Calculated properties

Compound & Symmetry & Case & Method & Remark & Result & expt. \\
\hline
chromous fluoride & P4$_{2}$/mnm & - & r2SCAN+U & - & maximum local magnetic moment 3.16 μB; magnetisation μ$_{0M}$ 1.12 T; ferromagnetic stabilization energy relative to the lowest competing magnetic order 3 meV per magnetic atom & CrF2 (distorted rutile, P21/c): ordered moment = 4 μB (for Cr) \\
CsHgSb & I4/mmm & - & HSE06 hybrid DFT & - & theoretical bandgap energy 0.7 eV & - \\
HgIn$_{2}$Te$_{4}$ & R3 & - & r2SCAN+rVV10 & - & bulk modulus B 23 GPa & HgIn2Te4 (defect stannite, I-42m): bulk modulus = 29.9 GPa (single crystal, 77 K, ultrasonic) \\
Be$_{5}$Ge$_{2}$N$_{10}$Si$_{3}$ & P-4m2 & (001)-oriented surface & r2SCAN meta-GGA & - & γ$_{surf}$ 2.8 J m⁻² & - \\
ScGa3O5 & C2/m & - & HSE06 hybrid DFT & - & theoretical bandgap energy 3.8 eV & - \\
As$_{2}$CaGa$_{2}$Si$_{2}$ & R-3m & - & r2SCAN+rVV10 & - & E$_{form}$ -0.5 eV per atom & - \\
LiO$_{6}$ScTi$_{2}$ & R3 & - & HSE06 hybrid DFT & - & theoretical bandgap energy 5.2 eV & - \\
AgAsSc$_{2}$Te$_{2}$ & R-3m & - & r2SCAN+rVV10, quasi-harmonic to first order & - & average linear CTE at 300 K (r2SCAN) 15.1 ×10⁻⁶ K⁻¹; average linear thermal expansion coefficient from 300 to 1000 K calculated with r2SCAN 15.4 ×10⁻⁶ K⁻¹; r2SCAN-calculated mean Grüneisen constant at 300 K 1.85; isochoric temperature derivative of pressure at 300 K from r2SCAN 3.08 MPa/K & - \\
ZnInPS & R3m & - & HSE06 hybrid DFT & - & smallest HSE06 direct gap between the first and second conduction bands near the band edge (up to 5 eV) 1.21 eV & - \\
NaO$_{32}$ScTi$_{15}$ & Pmm2 & gap: HSE06, wavelength: 589, thickness: 500 & r2SCAN with independent particles and HSE06's gap, where absorption reaches 1 per μm & by direct transitions alone, 0.04 eV above the indirect gap & threshold energy hν for an absorption coefficient of 1 per micron 4.63 eV & - \\
rock-salt GeSe & Fm-3m & - & r2SCAN+rVV10 & - & crystal density 5.76 g/cm3; crystal binding energy relative to isolated atoms 3.54 eV per atom; DOS at E$_{F}$ 0.003 per eV per atom & GeSe (Pnma): cohesive energy = 642 kJ/mol (heats of formation); GeSe (orthorhombic, Pnma): density = 5.52 g/cm³ \\
SSe$_{5}$ & P2/c & - & r2SCAN+rVV10 & - & bulk modulus B 17 GPa & - \\
LiTe$_{3}$ & Im-3m & wavelength: 633, thickness: 10 & r2SCAN+rVV10, for the best-conducting or the mean polarisation & - & lowest plasmon energy (best-conducting or mean polarization) 3.79 eV & - \\
GaNb$_{5}$Sn$_{2}$ & I4/mcm & - & r2SCAN+rVV10 & - & crystal density 8.78 g/cm3; ΔE vs. competing phases -22 meV atom⁻¹; crystal binding energy relative to isolated atoms 5.77 eV per atom; DOS at E$_{F}$ 0.56 per eV per atom & - \\
CdCs$_{6}$Pb$_{6}$Tl$_{6}$ & R-3 & temperature: 300 & Boltzmann equation in PET-MAD, on a structure that the potential relaxed and DFT didn't & - & orientationally averaged κ$_{ph}$ at T = 300 K from the BTE with MLIP force constants 0.19 W/m·K; largest principal value of the lattice thermal conductivity tensor at 300 K (machine learning interatomic potential, phonon BTE) 0.20 W/m·K; Boltzmann-transport lattice thermal conductivity κ$_{l}$ along the poorest-conducting direction at 300 K from a machine-learned force field 0.19 W/m·K; highest-to-lowest directional ratio of lattice thermal conductivity κ$_{l}$ at 300 K obtained by solving the BTE with a machine learning potential (MLP) 1.05; MLIP-BTE average κ$_{lat}$ at 300 K with no isotope scattering 0.19 W/m·K; phonon ⟨Γ/ω⟩ at 300 K (MLIP, BTE) 7.14 % & - \\
Be$_{5}$Cu$_{5}$Pd$_{2}$ & P4/nmm & - & r2SCAN meta-GGA & - & E$_{form}$ -0.2 eV per atom & - \\